{"compound": "underdense amorphous InGaZnO4 of density 5.53 g/cm³", "system": "O atom (bonded to 4 In; 3.35 Å from the defect) at an O vacancy with one H 2.7 Å away (charge -1; as H on metal; the missing O was bonded to 2 In and 1 Zn; the metals nearest to the vacant site are Zn at 1.7 Å, In at 1.7 Å, In at 2.3 Å, Zn at 3.2 Å and In at 3.3 Å)", "method": "LAK on r2SCAN geometries", "remark": "such values missed their lab check; a learned potential made the glass; metals trap two of the electrons, and in HSE06 such forms are almost never as stable as charge +1", "nuclear quadrupole coupling constant C_Q of ¹⁷O [MHz]": -1.74}
{"compound": "near-surface diffusion of B away from the bulk in Co/Si-terminated CoSi2(110)", "system": "B areal density 1.2 nm⁻², from the energetically preferred site 2.15–4.3 Å below the surface to that in the top 2.15 Å", "method": "RPBE on rescaled rev-vdW-DF2 geometries", "remark": "not checked against measurements; a lower route may have been missed; the saddle leads to a state with a displaced host atom; not the effective barrier, as the route passes a lower minimum that would trap the atom", "saddle-point energy relative to the initial site, ZPE not included [eV]": 0.85}
{"compound": "tantalum", "space_group": "Im-3m", "system": "interstitial helium atom at the 1/2⟨111⟩ screw dislocation, slip vector 1/2⟨111⟩, line sense along ⟨111⟩, one defect per 8.5 Å of dislocation length", "method": "r2SCAN on PBEsol geometries", "remark": "this method missed its lab check", "defect–dislocation interaction energy, with attraction counted as positive [eV]": 0.03}
{"compound": "monoclinic HfO2", "space_group": "P21/c", "system": "Sc on Hf's site next to interstitial H, charge -1, spin 1/2, about C1 symmetry, nucleus: Hf with 7 O at 2.04 to 2.24 Å, 3.38 Å from the atom with the most spin", "method": "DD-PBE0 on HSE06 geometries", "remark": "this charge is never the stable one", "Voronoi atomic spin population ρ [electrons]": 0.023}
{"compound": "a-In-Si-O (In:Si = 14:1) containing an H_i defect", "system": "realization no. 3 of the 152-atom cell", "method": "HISS + transition-state theory with r2SCAN prefactors", "remark": "a learned potential made the glass; the activation energy is too high, to judge by measurements on In-Ga-Zn oxides", "log D (base 10, D in cm²/s) for the +1 charge state at 100 °C": -18.6, "log D (base 10, D in cm²/s) for the +1 charge state at 200 °C": -15.0, "log D (base 10, D in cm²/s) for the +1 charge state at 300 °C": -12.6, "log D (base 10, D in cm²/s) for the +1 charge state at 400 °C": -10.9}
{"compound": "3C-silicon carbide", "space_group": "F-43m", "system": "vanadium at the silicon position, M_tot = 0 μ_B at q = +1, M_tot = 1 μ_B at q = 0", "method": "DD-r2SCAN", "remark": "such values missed their lab check", "ΔE_rel at q = +1, initial geometry q = 0 [eV]": 0.35, "Huang–Rhys factor for lattice relaxation after the charge-state change 0 → +1, evaluated in charge state +1": 4.0, "effective phonon energy ħΩ in charge state +1, along the +1/0 configuration coordinate [meV]": 82, "ΔE_rel at q = 0, initial geometry q = +1 [eV]": 0.36, "Huang–Rhys factor for lattice relaxation after the charge-state change +1 → 0, evaluated in charge state 0": 4.1, "effective phonon energy ħΩ in charge state 0, along the +1/0 configuration coordinate [meV]": 81}
{"compound": "Hf(NH3)Br/HfN(100) with mixed Hf/N termination", "method": "r2SCAN+rVV10//rev-vdW-DF2", "remark": "the same calculation in rev-vdW-DF2 missed its lab check", "formation energy relative to Hf(s), HBr(g), NH3(g) and H2(g) [eV]": -2.43}
{"compound": "SiF3-NHSiF3 + H3O⁺ acid hydrolysis reaction in water (Si–N cleavage, silicon nitride cluster model)", "system": "3 additional explicit H₂O, etchant at 1 mol L⁻¹, associative reaction path", "method": "r2SCAN-D4/SMD//B3LYP-D4", "remark": "this method missed its lab check; probably too high, as the hydronium must stay beside the bond", "ΔG(isolated reactants → Si–N cleavage TS4) at 25 °C [kJ/mol]": 22.9, "free energy of the product complex with respect to the isolated reactants at 25 °C [kJ/mol]": 1.5}
{"compound": "bare (10-10) face of AlN", "system": "surface Al atom (bonded to 3 N, and to F of the adsorbate; 0.1 Å below the adsorbate-free surface's top heavy atom) beside reacted hexafluoroacetylacetone (enol) (split into C5H2F5O2 (on Al and N) and F (on Al)), adsorbate coverage of 1.08 per nm²", "method": "HSE06 ΔSCF on r2SCAN+rVV10 geometries", "remark": "its lab check passed, but had no case like this; its calibration, in a metal, may not carry over; other products may be lower", "Al 2p3/2 core ionization energy (relative to the vacuum level of the surface with no adsorbate, calibrated using one experimental peak) [eV]": 78.34}
{"compound": "adsorbate-free W(110)", "system": "N atom (bonded to 3 F, and to W of the surface) of intact adsorbed NF3, adsorbate coverage of 0.88 per nm²", "method": "PBEsol ΔSCF on r2SCAN+rVV10 geometries", "remark": "its lab check passed, but had no case like this; at best metastable, as a reacted form is lower", "binding energy of the N 1s photoemission line (zero at the Fermi level, calibrated using one measured line) [eV]": 404.78}
{"compound": "ferroelectric lithium tantalate", "system": "palladium at the tantalum position", "method": "r2SCAN with HSE06 band edges", "remark": "less sure for a partly filled d or f shell; a charge may not be stable; an unsure finite-size correction; the host's gap is unsure", "E(4−/5−) - E_VBM [eV]": 5.25, "E_CBM - E(4−/5−) [eV]": 0.19}
{"compound": "adsorbate-free Mo(110)", "system": "gain peak (mostly the symmetric C-H stretch of CH3 bonded to In) in the infrared difference spectrum (after less before, reacting groups only, field normal to the surface, 20 cm-1 line width) of the step InMe3 → InMe2* + Me*, simulation cell of 1.1 nm²", "method": "r2SCAN+rVV10", "remark": "such values missed their lab check in r2SCAN+rVV10; the product may have lower forms", "ω_harm [cm⁻¹]": 3029}
{"compound": "cubic indium phosphide", "space_group": "F-43m", "system": "complex of antisite phosphorus on the indium sublattice and antisite phosphorus on the indium sublattice, charge -2, atom: In with 4 P at 2.51 to 2.60 Å, 4.1 Å from the defect", "method": "HSE06 ΔSCF on r2SCAN geometries", "remark": "such values missed their lab check, which had only other elements; one k-point can split like atoms by about 0.3 eV", "change in indium 3d binding energy from its perfect-crystal value [eV]": -0.63}
{"compound": "Ir", "space_group": "Fm-3m", "system": "(650) surface, unreconstructed, vicinal to (110)", "method": "RPBE on rescaled PBEsol geometries", "remark": "not checked against measurements", "E_surf [J/m2]": 2.7}
{"compound": "antipolar orthorhombic (Pbca) HfO2 with Ba on 3.12% of the cation sites and Nb on 6.25% of the cation sites", "system": "stress-free, one quasi-random Hf29Nb2BaO64 cell", "method": "LDA", "remark": "not checked against measurements", "relative energy with respect to the ferroelectric Pca2_1 phase [meV per formula unit]": -19.8}
{"compound": "a-In-Zn-O (cation ratio In:Zn = 5:1)", "system": "In atom (with a share of the trapped electrons; neighbours O at 2.10, 2.19 and 2.26 Å; nearest metal In at 3.26 Å; 1.86 Å from the defect) at an O vacancy (charge 0; the missing O was bonded to 4 In; nearest metals In at 1.9 Å, In at 2.3 Å, In at 2.5 Å, In at 2.7 Å and Zn at 3.1 Å)", "method": "r2SCAN ΔSCF", "remark": "not checked against measurements; a learned potential made the glass; it may ionize in a larger cell", "In 3d binding energy relative to the average for indium in the defect-free film [eV]": -0.59}